Computed values

HSE06@PBE gives SiC (space group P-6m2) a calculated smallest direct gap of 2.667 eV. Measurements on SiC (cubic, F-43m) find a smallest direct gap of 6.0 eV (300 K). GW (G0W0@PBEsol) predicts that rock salt SnSe (space group Fm-3m) (remark: doubtful: the step to a band edge, which was taken from another method's bands, may not hold here) has a calculated smallest direct gap of 0.191 eV. When SnSe (Pnma) is measured, the smallest direct gap is 1.3 eV. GW (G0W0@PBE) gives zinc-blende AlAs (space group F-43m) a calculated smallest direct gap of 2.760 eV. In experiments on it, the smallest direct gap is 3.1 eV (zincblende, low temperature). HSE06 predicts that alpha-quartz GeO2 (space group P3121) (+1.5% uniaxial strain along [11-20]) has a calculated smallest direct gap of 5.127 eV. Measurements on unstrained GeO2 (hexagonal, quartz type, P3121) find a band gap of 6.6 eV.